Relaxed structures from a DFT study of interstitial Cu at the Frank partial of vacancy type in Si (Fd-3m)

They can include metastable forms and reference structures, such as a clean host or a free molecule. Learned potentials proposed many of the starting structures, and made any amorphous part.

The defect in the dipole's cell (CuSi616, net moment 1 μB), relaxed in r2SCAN:
617
Lattice="21.269 -20.057 -2.2998 19.0102 20.057 1.6686 0 0 15.3992" pbc="T T T"
Si 31.865 -7.077 -0.556
Si 34.042 -6.074 -0.592
Si 34.058 -3.684 -0.619
Si 29.566 -3.254 -0.628
Si 36.283 -2.794 -0.622
Si 22.991 -13.388 -0.361
Si 23.021 -11.038 -0.366
Si 29.715 -10.609 -0.447
Si 25.249 -10.174 -0.394
Si 25.28 -7.82 -0.395
Si 20.741 -7.291 -0.357
Si 27.469 -6.837 -0.435
Si 20.736 -4.984 -0.351
Si 27.488 -4.473 -0.425
Si 22.937 -4.21 -0.36
Si 18.605 -1.133 -0.366
Si 18.431 -17.278 -0.338
Si 20.705 -16.524 -0.347
Si 20.734 -14.175 -0.341
Si 16.188 -13.295 -0.304
Si 16.204 -10.937 -0.295
Si 18.485 -10.329 -0.33
Si 18.502 -8.011 -0.337
Si 14.021 -6.87 -0.294
Si 14.039 -4.537 -0.329
Si 16.346 -4.164 -0.344
Si 22.767 -1.927 -0.291
Si 11.758 -9.697 -0.196
Si 11.73 -7.311 -0.165
Si 24.878 -1.105 -0.228
Si 7.356 -6.038 -0.085
Si 24.856 1.161 -0.101
Si 7.391 -3.624 -0.044
Si 9.662 -2.879 -0.048
Si 2.818 -0.378 0.042
Si 27.134 1.447 -0.038
Si 7.313 0.441 0.13
Si 9.549 -0.346 0.242
Cu 29.246 1.499 1.044
Si 30.777 -0.18 1.071
Si 33.061 -0.515 1.202
Si 30.734 -3.926 1.329
Si 32.944 -2.932 1.318
Si 13.186 -1.363 1.276
Si 39.701 -0.379 1.303
Si 37.454 0.393 1.281
Si 30.725 -6.35 1.372
Si 15.464 -1.136 1.433
Si 30.563 3.319 1.406
Si 32.893 3.698 1.368
Si 32.926 6.11 1.407
Si 26.367 -13.262 1.537
Si 26.394 -10.889 1.525
Si 28.577 -9.896 1.485
Si 28.614 -7.512 1.48
Si 24.124 -7.144 1.539
Si 26.323 -3.884 1.533
Si 15.441 1.129 1.53
Si 28.543 7.404 1.489
Si 28.513 9.78 1.518
Si 21.857 -17.287 1.575
Si 24.116 -16.489 1.568
Si 17.311 -14.119 1.611
Si 24.137 -14.128 1.561
Si 19.59 -13.422 1.588
Si 19.62 -11.082 1.59
Si 21.874 -10.317 1.564
Si 15.114 -10.076 1.639
Si 21.896 -7.983 1.563
Si 15.112 -7.734 1.626
Si 17.402 -7.233 1.591
Si 17.424 -4.936 1.582
Si 24.127 -4.815 1.555
Si 19.643 -4.22 1.577
Si 12.968 -3.648 1.594
Si 19.62 -1.915 1.568
Si 21.764 -1.143 1.63
Si 17.549 1.95 1.606
Si 26.248 4.591 1.632
Si 26.261 6.927 1.606
Si 21.799 10.365 1.648
Si 24.079 10.991 1.613
Si 24.093 13.352 1.623
Si 12.841 -10.62 1.712
Si 26.086 -1.589 1.689
Si 21.718 1.158 1.68
Si 17.363 4.228 1.679
Si 23.947 4.204 1.658
Si 12.777 4.416 1.739
Si 19.561 5.009 1.669
Si 19.549 7.315 1.675
Si 14.994 7.801 1.714
Si 21.786 8.046 1.654
Si 15.026 10.159 1.715
Si 17.251 11.041 1.685
Si 17.281 13.393 1.682
Si 19.535 14.188 1.661
Si 19.563 16.539 1.668
Si 21.836 17.296 1.66
Si 8.41 -6.977 1.824
Si 10.658 -6.358 1.786
Si 10.663 -3.941 1.835
Si 23.86 1.933 1.798
Si 12.804 6.792 1.754
Si 10.567 10.579 1.767
Si 3.976 -3.546 1.91
Si 6.246 -2.794 1.898
Si 3.992 2.802 1.943
Si 10.694 3.143 1.933
Si 6.229 3.659 1.934
Si 6.238 6.051 1.909
Si 8.418 7.046 1.877
Si 6.195 -0.384 2.029
Si 3.957 0.41 1.979
Si 27.751 0.04 2.099
Si 10.569 0.68 2.224
Si 29.725 -0.89 3.027
Si 12.611 -0.115 3.143
Si 36.285 -2.797 3.232
Si 36.325 -0.4 3.199
Si 34.091 0.396 3.158
Si 31.865 -7.077 3.299
Si 34.044 -6.079 3.271
Si 34.063 -3.691 3.253
Si 29.581 -3.298 3.293
Si 34.016 2.819 3.27
Si 36.289 3.57 3.259
Si 29.715 -10.609 3.405
Si 27.467 -6.841 3.42
Si 27.488 -4.48 3.446
Si 16.463 -1.896 3.378
Si 14.231 1.584 3.449
Si 29.595 4.148 3.403
Si 29.603 6.517 3.434
Si 31.869 7.053 3.353
Si 18.431 -17.277 3.509
Si 20.705 -16.524 3.502
Si 20.735 -14.174 3.509
Si 22.991 -13.389 3.489
Si 16.18 -13.317 3.546
Si 23.021 -11.039 3.485
Si 18.479 -10.337 3.521
Si 25.249 -10.176 3.457
Si 18.498 -8.018 3.513
Si 25.279 -7.822 3.458
Si 20.739 -7.295 3.493
Si 20.735 -4.987 3.498
Si 14.039 -4.538 3.521
Si 16.346 -4.164 3.506
Si 22.937 -4.212 3.489
Si 18.605 -1.133 3.482
Si 18.558 1.166 3.533
Si 25.173 7.787 3.54
Si 25.169 10.131 3.53
Si 27.439 10.698 3.464
Si 16.197 -10.953 3.555
Si 14.021 -6.87 3.557
Si 22.78 -1.929 3.554
Si 24.893 -1.106 3.62
Si 20.7 1.94 3.595
Si 27.318 3.7 3.559
Si 13.978 3.867 3.639
Si 20.656 4.246 3.59
Si 16.166 4.818 3.614
Si 22.87 4.971 3.585
Si 16.161 7.144 3.631
Si 22.887 7.269 3.576
Si 18.386 7.996 3.605
Si 18.403 10.328 3.606
Si 13.884 10.875 3.646
Si 20.655 11.103 3.579
Si 13.912 13.25 3.635
Si 20.681 13.441 3.582
Si 16.135 14.133 3.61
Si 22.957 14.149 3.556
Si 16.157 16.497 3.604
Si 18.413 17.3 3.596
Si 11.758 -9.697 3.656
Si 11.731 -7.312 3.686
Si 24.88 1.163 3.728
Si 11.668 7.483 3.691
Si 11.705 9.87 3.687
Si 7.355 -6.038 3.766
Si 7.391 -3.624 3.807
Si 9.662 -2.879 3.802
Si 9.56 6.317 3.801
Si 2.817 -0.377 3.892
Si 0.57 0.394 3.868
Si 27.167 1.396 3.895
Si 7.365 2.876 3.863
Si 9.549 3.889 3.851
Si 7.313 0.443 3.98
Si 9.549 -0.345 4.092
Si 30.745 0.322 4.913
Si 13.186 -1.362 5.125
Si 32.976 -0.447 5.05
Si 37.459 0.394 5.134
Si 30.736 -6.37 5.241
Si 30.755 -3.959 5.208
Si 32.917 -2.892 5.162
Si 39.705 -0.379 5.156
Si 30.607 2.921 5.198
Si 32.879 3.658 5.214
Si 28.578 -9.896 5.339
Si 28.615 -7.511 5.335
Si 15.464 -1.135 5.281
Si 32.915 6.083 5.256
Si 21.856 -17.286 5.425
Si 24.115 -16.488 5.419
Si 24.138 -14.127 5.411
Si 19.59 -13.422 5.439
Si 26.367 -13.261 5.388
Si 19.619 -11.083 5.441
Si 26.395 -10.887 5.377
Si 21.874 -10.317 5.415
Si 21.895 -7.984 5.414
Si 17.397 -7.238 5.441
Si 24.122 -7.142 5.39
Si 17.421 -4.941 5.431
Si 24.121 -4.813 5.408
Si 19.64 -4.224 5.425
Si 26.31 -3.869 5.388
Si 12.968 -3.647 5.444
Si 19.622 -1.918 5.413
Si 15.442 1.129 5.378
Si 28.535 7.422 5.37
Si 28.51 9.793 5.385
Si 17.313 -14.123 5.463
Si 15.106 -10.089 5.488
Si 15.107 -7.744 5.475
Si 21.766 -1.147 5.474
Si 21.72 1.154 5.526
Si 17.55 1.95 5.453
Si 17.363 4.228 5.528
Si 23.946 4.195 5.51
Si 26.247 4.58 5.487
Si 19.561 5.008 5.518
Si 26.259 6.919 5.46
Si 19.548 7.315 5.525
Si 21.785 8.045 5.505
Si 21.799 10.364 5.498
Si 17.25 11.041 5.535
Si 24.078 10.99 5.463
Si 17.28 13.393 5.532
Si 24.093 13.351 5.473
Si 19.534 14.189 5.511
Si 19.563 16.539 5.518
Si 21.835 17.297 5.509
Si 12.832 -10.638 5.561
Si 10.657 -6.357 5.636
Si 26.089 -1.574 5.555
Si 23.863 1.921 5.63
Si 12.777 4.416 5.589
Si 12.803 6.792 5.604
Si 14.993 7.801 5.564
Si 15.025 10.16 5.566
Si 10.568 10.58 5.62
Si 8.409 -6.972 5.679
Si 10.663 -3.94 5.685
Si 6.245 -2.791 5.747
Si 8.418 7.047 5.728
Si 3.975 -3.544 5.758
Si 3.956 0.411 5.829
Si 3.991 2.803 5.794
Si 10.694 3.143 5.782
Si 6.228 3.659 5.785
Si 6.238 6.051 5.76
Si 6.194 -0.381 5.878
Si 27.701 0.134 5.881
Si 10.571 0.68 6.074
Si 29.733 -0.683 6.798
Si 36.32 -0.397 7.045
Si 12.613 -0.114 6.993
Si 34.084 0.399 6.997
Si 34.042 -6.061 7.117
Si 34.052 -3.664 7.093
Si 29.596 -3.158 7.094
Si 36.283 -2.793 7.08
Si 34.023 2.817 7.121
Si 36.293 3.568 7.111
Si 31.873 -7.086 7.16
Si 16.462 -1.898 7.225
Si 29.619 3.978 7.18
Si 29.618 6.407 7.236
Si 31.863 7.029 7.198
Si 22.993 -13.384 7.339
Si 23.025 -11.033 7.335
Si 29.716 -10.609 7.257
Si 25.255 -10.163 7.306
Si 25.288 -7.804 7.307
Si 20.735 -7.298 7.343
Si 27.48 -6.804 7.268
Si 20.728 -4.991 7.348
Si 27.512 -4.426 7.285
Si 22.928 -4.216 7.34
Si 18.605 -1.135 7.328
Si 14.234 1.584 7.298
Si 27.437 10.704 7.322
Si 18.432 -17.277 7.362
Si 20.706 -16.523 7.353
Si 20.736 -14.172 7.359
Si 16.179 -13.32 7.397
Si 16.194 -10.957 7.405
Si 18.477 -10.34 7.37
Si 18.495 -8.021 7.363
Si 14.018 -6.875 7.405
Si 14.037 -4.541 7.37
Si 16.344 -4.166 7.354
Si 22.763 -1.936 7.406
Si 18.558 1.165 7.38
Si 20.7 1.938 7.442
Si 27.316 3.681 7.414
Si 20.654 4.244 7.439
Si 22.869 4.967 7.434
Si 22.885 7.266 7.426
Si 25.171 7.783 7.389
Si 25.169 10.129 7.38
Si 20.654 11.104 7.428
Si 20.681 13.442 7.431
Si 22.956 14.151 7.404
Si 18.414 17.3 7.447
Si 11.757 -9.706 7.503
Si 11.728 -7.317 7.535
Si 24.872 -1.115 7.472
Si 13.978 3.866 7.488
Si 16.166 4.817 7.463
Si 16.161 7.144 7.481
Si 11.668 7.482 7.543
Si 18.385 7.996 7.454
Si 11.706 9.869 7.54
Si 18.402 10.328 7.455
Si 13.885 10.872 7.5
Si 13.915 13.245 7.493
Si 16.137 14.132 7.462
Si 16.159 16.496 7.456
Si 7.352 -6.027 7.613
Si 24.845 1.152 7.581
Si 7.389 -3.617 7.655
Si 9.662 -2.877 7.651
Si 2.819 -0.377 7.743
Si 0.571 0.394 7.72
Si 27.122 1.389 7.741
Si 7.365 2.876 7.713
Si 9.549 3.888 7.701
Si 9.56 6.317 7.652
Si 7.313 0.442 7.83
Si 9.55 -0.344 7.941
Si 30.737 0.357 8.784
Si 32.97 -0.432 8.897
Si 30.736 -3.899 9.027
Si 32.914 -2.872 9.012
Si 13.188 -1.362 8.974
Si 39.702 -0.378 9.005
Si 37.454 0.395 8.982
Si 30.724 -6.334 9.073
Si 15.467 -1.135 9.13
Si 30.612 2.91 9.071
Si 32.881 3.655 9.065
Si 32.914 6.077 9.106
Si 26.368 -13.259 9.237
Si 26.396 -10.883 9.225
Si 28.577 -9.888 9.185
Si 28.616 -7.499 9.18
Si 24.123 -7.139 9.239
Si 26.313 -3.862 9.232
Si 15.444 1.129 9.228
Si 28.55 7.364 9.185
Si 28.517 9.756 9.216
Si 21.856 -17.285 9.276
Si 24.116 -16.488 9.269
Si 17.312 -14.123 9.314
Si 24.138 -14.126 9.261
Si 19.59 -13.422 9.289
Si 19.619 -11.083 9.29
Si 21.874 -10.316 9.264
Si 15.105 -10.09 9.337
Si 21.896 -7.983 9.263
Si 15.105 -7.745 9.324
Si 17.395 -7.239 9.29
Si 17.418 -4.942 9.281
Si 24.123 -4.811 9.254
Si 19.636 -4.225 9.275
Si 12.969 -3.647 9.293
Si 19.612 -1.919 9.264
Si 21.754 -1.147 9.325
Si 17.553 1.949 9.304
Si 26.25 4.577 9.337
Si 26.262 6.914 9.306
Si 21.797 10.365 9.346
Si 24.074 10.996 9.307
Si 24.091 13.357 9.319
Si 12.831 -10.637 9.411
Si 26.075 -1.572 9.405
Si 21.705 1.153 9.38
Si 17.361 4.226 9.377
Si 23.947 4.19 9.358
Si 12.778 4.413 9.438
Si 19.558 5.008 9.366
Si 19.546 7.314 9.374
Si 14.994 7.798 9.415
Si 21.782 8.046 9.352
Si 15.027 10.157 9.418
Si 17.252 11.04 9.386
Si 17.282 13.393 9.383
Si 19.535 14.189 9.361
Si 19.564 16.539 9.369
Si 21.836 17.297 9.36
Si 8.408 -6.969 9.514
Si 10.657 -6.356 9.483
Si 10.664 -3.94 9.534
Si 23.846 1.919 9.484
Si 12.805 6.788 9.453
Si 10.572 10.574 9.477
Si 3.976 -3.545 9.609
Si 6.246 -2.792 9.598
Si 3.991 2.803 9.644
Si 10.695 3.142 9.632
Si 6.229 3.659 9.635
Si 6.239 6.051 9.611
Si 8.419 7.046 9.579
Si 6.195 -0.382 9.73
Si 27.69 0.131 9.719
Si 3.957 0.411 9.68
Si 10.571 0.679 9.924
Si 29.72 -0.679 10.654
Si 12.614 -0.115 10.842
Si 34.078 0.401 10.85
Si 34.048 -3.66 10.941
Si 29.592 -3.155 10.945
Si 36.281 -2.792 10.93
Si 36.315 -0.396 10.896
Si 31.87 -7.078 10.988
Si 34.04 -6.058 10.962
Si 34.021 2.819 10.975
Si 36.292 3.569 10.963
Si 29.617 3.982 11.045
Si 31.862 7.029 11.047
Si 29.716 -10.608 11.101
Si 27.48 -6.803 11.116
Si 27.509 -4.424 11.132
Si 16.462 -1.896 11.078
Si 14.234 1.583 11.148
Si 29.616 6.411 11.088
Si 27.436 10.709 11.145
Si 18.43 -17.275 11.214
Si 20.705 -16.522 11.204
Si 20.736 -14.172 11.209
Si 22.993 -13.384 11.188
Si 16.178 -13.318 11.247
Si 23.025 -11.032 11.184
Si 18.477 -10.339 11.22
Si 25.254 -10.163 11.155
Si 18.495 -8.02 11.212
Si 25.289 -7.803 11.155
Si 20.734 -7.298 11.192
Si 20.727 -4.991 11.196
Si 14.039 -4.537 11.219
Si 16.345 -4.164 11.205
Si 22.927 -4.217 11.187
Si 18.605 -1.133 11.182
Si 18.557 1.166 11.236
Si 25.167 7.8 11.225
Si 25.166 10.141 11.22
Si 16.195 -10.954 11.254
Si 14.02 -6.869 11.254
Si 22.752 -1.937 11.255
Si 24.858 -1.114 11.321
Si 20.699 1.94 11.299
Si 27.313 3.684 11.265
Si 13.979 3.865 11.339
Si 20.651 4.246 11.287
Si 16.167 4.815 11.314
Si 22.865 4.969 11.278
Si 16.163 7.141 11.331
Si 22.885 7.269 11.271
Si 18.386 7.995 11.305
Si 18.404 10.327 11.305
Si 13.886 10.876 11.347
Si 20.655 11.103 11.278
Si 13.914 13.254 11.337
Si 20.682 13.442 11.281
Si 16.138 14.134 11.311
Si 22.957 14.15 11.255
Si 16.157 16.498 11.305
Si 18.413 17.301 11.297
Si 11.757 -9.696 11.351
Si 11.731 -7.311 11.383
Si 24.841 1.152 11.431
Si 11.672 7.476 11.392
Si 11.712 9.86 11.389
Si 7.356 -6.038 11.462
Si 7.391 -3.624 11.505
Si 9.663 -2.879 11.501
Si 9.562 6.314 11.502
Si 2.818 -0.378 11.592
Si 0.571 0.395 11.568
Si 27.118 1.389 11.579
Si 7.366 2.875 11.563
Si 9.55 3.887 11.551
Si 7.314 0.442 11.68
Si 9.55 -0.345 11.791
Si 30.721 0.339 12.65
Si 32.961 -0.439 12.747
Si 13.187 -1.362 12.825
Si 37.456 0.396 12.829
Si 30.732 -6.357 12.912
Si 30.744 -3.938 12.859
Si 32.91 -2.883 12.866
Si 39.703 -0.379 12.853
Si 30.601 2.928 12.948
Si 32.876 3.658 12.917
Si 28.578 -9.894 13.032
Si 28.616 -7.508 13.025
Si 15.465 -1.136 12.982
Si 32.912 6.083 12.958
Si 28.534 7.431 13.003
Si 28.508 9.799 13.047
Si 21.857 -17.286 13.125
Si 24.116 -16.489 13.118
Si 24.138 -14.127 13.11
Si 19.59 -13.422 13.138
Si 26.367 -13.261 13.086
Si 19.62 -11.082 13.139
Si 26.395 -10.886 13.074
Si 21.874 -10.316 13.113
Si 21.895 -7.984 13.112
Si 17.401 -7.233 13.14
Si 24.122 -7.142 13.087
Si 17.423 -4.936 13.131
Si 24.119 -4.814 13.101
Si 19.642 -4.22 13.126
Si 26.307 -3.869 13.078
Si 12.968 -3.648 13.143
Si 19.618 -1.915 13.117
Si 15.441 1.129 13.079
Si 26.254 6.952 13.141
Si 17.311 -14.12 13.164
Si 15.112 -10.077 13.186
Si 15.11 -7.735 13.173
Si 26.065 -1.579 13.246
Si 21.76 -1.142 13.179
Si 21.718 1.159 13.235
Si 17.549 1.949 13.156
Si 17.363 4.227 13.229
Si 23.942 4.203 13.203
Si 26.233 4.625 13.159
Si 19.56 5.008 13.218
Si 19.549 7.315 13.224
Si 21.785 8.046 13.202
Si 21.799 10.365 13.196
Si 17.252 11.04 13.235
Si 24.078 10.992 13.159
Si 17.283 13.393 13.232
Si 24.093 13.353 13.171
Si 19.536 14.189 13.211
Si 19.564 16.539 13.218
Si 21.836 17.296 13.21
Si 12.839 -10.622 13.258
Si 10.658 -6.357 13.335
Si 23.862 1.929 13.342
Si 12.778 4.412 13.289
Si 12.806 6.787 13.305
Si 14.995 7.798 13.263
Si 15.028 10.157 13.264
Si 10.57 10.578 13.314
Si 8.411 -6.976 13.371
Si 10.664 -3.94 13.384
Si 6.246 -2.795 13.448
Si 8.419 7.046 13.426
Si 3.976 -3.546 13.459
Si 27.689 0.114 13.546
Si 3.957 0.41 13.529
Si 3.992 2.802 13.493
Si 10.695 3.141 13.482
Si 6.229 3.659 13.484
Si 6.239 6.051 13.459
Si 6.195 -0.384 13.579
Si 10.57 0.679 13.774
Si 29.699 -0.84 14.443
Si 36.319 -0.397 14.74
Si 12.612 -0.116 14.693
Si 34.082 0.399 14.689
Si 34.012 2.82 14.827
Si 36.287 3.569 14.815
Si 29.586 4.143 14.845
Si 16.462 -1.896 14.928
Si 29.595 6.517 14.896
Si 31.864 7.05 14.894
Si 14.232 1.582 14.999
Si 27.439 10.7 15.006
Si 18.556 1.166 15.085
Si 20.698 1.941 15.148
Si 27.297 3.751 15.074
Si 20.654 4.247 15.139
Si 22.868 4.972 15.131
Si 22.887 7.271 15.124
Si 25.172 7.792 15.085
Si 25.169 10.135 15.078
Si 20.656 11.102 15.128
Si 20.682 13.441 15.131
Si 22.958 14.148 15.105
Si 18.414 17.301 15.145
Si 13.979 3.865 15.19
Si 16.167 4.817 15.164
Si 16.162 7.143 15.181
Si 11.669 7.482 15.24
Si 18.387 7.996 15.155
Si 11.706 9.869 15.235
Si 18.404 10.328 15.155
Si 13.885 10.873 15.193
Si 13.914 13.248 15.18
Si 16.137 14.133 15.159
Si 16.158 16.497 15.153
Si 0.571 0.394 15.418
Si 7.366 2.875 15.412
Si 9.549 3.888 15.4
Si 9.561 6.316 15.35
